Computed values

r²SCAN gives SrCu4P3 (P4/mmm) a worst-axis ρ_0λ of 18.2 ×10⁻¹⁶ Ω m².